DFT results

Crystal; Space group; Functional; Energy of formation [eV/atom]
Ta2NbIr; Ama2; r²SCAN+D3(BJ)-ATM; -0.52